Calculated properties

HfPtIn5 in P4/mmm was studied in r2SCAN, where its E_f equals -0.27 eV atom⁻¹.
Within PBEsol, FeMoSe4 in P2/c is found to have an E_f of -0.37 eV atom⁻¹.
Within vdW-DF-C09, Pb3SiSe in Imma is found to have an E_f of 0.14 eV atom⁻¹.
Pt2PdSe6 in P-31c was studied in LDA (remark: doubtful: it includes the strain energy of another functional's geometry), where its E_f equals -0.38 eV atom⁻¹.
Ni5Al6 in Immm was studied in SCAN (remark: doubtful: it includes the strain energy of another functional's geometry), where its E_f equals -0.73 eV atom⁻¹.
Fe7Ga in I4/mmm was studied in PBEsol, where its E_f equals -0.06 eV atom⁻¹.
BaRuNi3O8 in R-3m was studied in PBEsol (remark: doubtful), where its E_f equals -1.24 eV atom⁻¹.
Within PET-OMat-S (machine-learned potential), WMo6 in C2/m is found to have an E_f of 0.00 eV atom⁻¹.
ordered Sn0.125Ge0.125Si0.75 in C2 (atomic ordering with C2 symmetry) was studied in rev-vdW-DF2 (remark: doubtful: it includes the strain energy of another functional's geometry), where its E_f equals 0.07 eV atom⁻¹.
Pd8Zn2Pb in C2/m was studied in r2SCAN, where its E_f equals -0.34 eV atom⁻¹.
KRuO3 in R-3 was studied in PBEsol, where its E_f equals -1.32 eV atom⁻¹.
NaBe4As3 in R-3m was studied in r2SCAN, where its E_f equals -0.31 eV atom⁻¹.
Within MACE-MPA-0 (machine-learned potential), In3Y4Fe2 in P2/m is found to have an E_f of -0.32 eV atom⁻¹.
NbW5Mo2 in P42/mmc was studied in r2SCAN, where its E_f equals -0.03 eV atom⁻¹.
Rb2Na2Au2SbP in Pm was studied in LDA (remark: doubtful: it includes the strain energy of another functional's geometry), where its E_f equals -0.41 eV atom⁻¹.
Within r2SCAN+D3(BJ), CsMg3CdSb3 in Pmm2 is found to have an E_f of -0.54 eV atom⁻¹.
Within TPSS, IrNiSi in P4/nmm (remark: doubtful: it includes the strain energy of another functional's geometry) is found to have an E_f of -0.52 eV atom⁻¹.
Within PBEsol, VReFe4 in F-43m is found to have an E_f of -0.07 eV atom⁻¹.
Within PBEsol, Co3Pt2Pd2Ni in P-4m2 is found to have an E_f of -0.01 eV atom⁻¹.
Within BEEF-vdW, TaW2MoSe8 in Imm2 (remark: doubtful: it includes the strain energy of another functional's geometry) is found to have an E_f of -0.58 eV atom⁻¹.
Within r2SCAN, Mn3P4 in Immm (remark: doubtful: it includes the strain energy of another functional's geometry) is found to have an E_f of 0.18 eV atom⁻¹.
Within BEEF-vdW, ZrPt2Se5Te in Cm (remark: doubtful: it includes the strain energy of another functional's geometry) is found to have an E_f of -0.57 eV atom⁻¹.
Ca4LiSn2 in R-3m was studied in PET-OMat-S (machine-learned potential), where its E_f equals -0.54 eV atom⁻¹.
Nb2WMoCo8 in P3m1 was studied in PBEsol, where its E_f equals -0.12 eV atom⁻¹.
ScMnRuGe2 in I-4m2 was studied in MACE-MPA-0 (machine-learned potential), where its E_f equals -0.50 eV atom⁻¹.
SrMnNiGe2 in C2 was studied in r2SCAN, where its E_f equals -0.47 eV atom⁻¹.
Within PBEsol, Sc4GeSe3 in P2/c is found to have an E_f of -1.53 eV atom⁻¹.
Mo2MnS2Se4 in P3m1 was studied in rVV10 (remark: not the ground state), where its E_f equals -0.56 eV atom⁻¹.
Rb2Sc2Sb2S in I4/mmm was studied in WC (remark: doubtful: it includes the strain energy of another functional's geometry), where its E_f equals -1.15 eV atom⁻¹.
Within PBEsol+D3(BJ), Al3BN2P2 in P3m1 (remark: doubtful: it includes the strain energy of another functional's geometry) is found to have an E_f of -0.69 eV atom⁻¹.
Within WC, Cd2Hg4S3Se3 in Cm is found to have an E_f of -0.38 eV atom⁻¹.
Within PBEsol, Fe2PdNi5 in Pmmm is found to have an E_f of -0.06 eV atom⁻¹.